Calculated properties

crystal; method; remark; activation energy from the adsorbed reactant [eV]
SiHN(CH3)2(ads) → N(CH3)2(ads) + SiH(ads) on NiSi(010) (Ni–Si termination, axis order b < a < c); r2SCAN+rVV10//rev-vdW-DF2; the same calculation in rev-vdW-DF2 missed its lab check; 0.35